When Ca5PaN5 in No. 12 is calculated with r2SCAN, the valence-band separation E_v1 − E_v2 is 0.06 eV.
When Sr2ZnSbN in No. 11 is calculated with r2SCAN+rVV10, the valence-band separation E_v1 − E_v2 is 0.59 eV.
We ran r2SCAN on BaSrCd2F8 in No. 82 and found that its valence-band separation E_v1 − E_v2 is 0.00 eV.
We ran r2SCAN+rVV10 on LaY2ScS6 in No. 146 and found that its valence-band separation E_v1 − E_v2 is 0.04 eV.
When Ca3Bi2Te6 in No. 166 is calculated with r2SCAN+rVV10, the valence-band separation E_v1 − E_v2 is 0.45 eV.
We ran r2SCAN+rVV10 on Sr8As3PBr4 in No. 166 and found that its valence-band separation E_v1 − E_v2 is 0.00 eV.
We ran r2SCAN on SrZnOS in No. 186 and found that its valence-band separation E_v1 − E_v2 is 0.00 eV.
We ran r2SCAN+rVV10 on NH4(H3PO4)(H2PO4) in No. 14 and found that its valence-band separation E_v1 − E_v2 is 0.00 eV.
We ran r2SCAN on K2MgZnP2 in No. 72 and found that its valence-band separation E_v1 − E_v2 is 0.00 eV.
When CuSnSbSe3 in No. 11 is calculated with r2SCAN+rVV10, the valence-band separation E_v1 − E_v2 is 0.28 eV.
We ran r2SCAN+rVV10 on Tl3LaTm2Te6 in C2/m and found that its valence-band separation E_v1 − E_v2 is 0.88 eV.
When TlNi2S3 in No. 166 is calculated with r2SCAN, the valence-band separation E_v1 − E_v2 is 0.19 eV.
When In2GeS4 in No. 12 is calculated with r2SCAN, the valence-band separation E_v1 − E_v2 is 1.04 eV.
When Tl4InSbCl12 in P4/mmm is calculated with r2SCAN+rVV10, the valence-band separation E_v1 − E_v2 is 0.00 eV.
We ran r2SCAN on LiSr2(CN2)Br3 in No. 227 and found that its valence-band separation E_v1 − E_v2 is 0.00 eV.
We ran r2SCAN on Tl2SrTa2O7 in No. 139 and found that its valence-band separation E_v1 − E_v2 is 0.00 eV.
When ordered In0.5Al0.5Se in No. 15 is calculated with r2SCAN+rVV10, the valence-band separation E_v1 − E_v2 is 1.57 eV.
When RbRh(SO4)2 in No. 12 is calculated with r2SCAN, the valence-band separation E_v1 − E_v2 is 0.23 eV.
We ran r2SCAN on Ba2ScSbO6 in Fm-3m and found that its valence-band separation E_v1 − E_v2 is 0.00 eV.
When ordered Cs0.75K0.25S in No. 71 is calculated with r2SCAN+rVV10, the valence-band separation E_v1 − E_v2 is 0.04 eV.
We ran r2SCAN on SrCuScTe2S in Cmcm and found that its valence-band separation E_v1 − E_v2 is 0.10 eV.
We ran r2SCAN+rVV10 on MgHfCl6 in No. 163 and found that its valence-band separation E_v1 − E_v2 is 0.04 eV.
When CsHo2Ag3Te5 in Cmcm is calculated with r2SCAN+rVV10, the valence-band separation E_v1 − E_v2 is 0.08 eV.
We ran r2SCAN+rVV10 on C10H10N2O3 in No. 4 and found that its valence-band separation E_v1 − E_v2 is 0.00 eV.